Computed values

KSrIr₄Si₄ (space group P4/mmm) by r2SCAN -> energy of formation -0.8 eV per atom